According to r2SCAN meta-GGA, a two-dimensional crystal of Mn₂CoO₆ has a VBM depth below vacuum of 8.45 eV.

At the DFT (PBEsol) level, the (010) surface of Mg2Cd3STe4 [Cm] (9.0 Å film) shows a VBM depth below vacuum of 5.60 eV.

At the HSE06 hybrid DFT level, the (1 1 1) Rb₂ReCl₆ surface [#225] (5.7 Å thick) (remark: not the ground state) shows a VBM depth below vacuum of 6.55 eV.

According to r2SCAN+SOC, the (100) surface of YScGa [Pnma] (7.6 Å film) has a VBM depth below vacuum of 3.87 eV.

At the HSE06 hybrid DFT level, the (0 0 1) pyrite-type SnN₂ surface (12.7 Å thick) shows a VBM depth below vacuum of 4.50 eV.

At the HISS level, the (0 1 0) M-GdNbO₄ surface (5.5 Å thick) shows a VBM depth below vacuum of 8.73 eV.

According to HSE06 hybrid DFT, the (1 0 0) Mg₂V₃O₈ surface [#12] (9.8 Å thick) (remark: doubtful: the cell isn't fully relaxed) has a VBM depth below vacuum of 4.64 eV.

According to r2SCAN meta-GGA, the (0 0 1) clinopyroxene MnGeO₃ surface (10.3 Å thick) (remark: not the ground state) has a VBM depth below vacuum of 4.90 eV.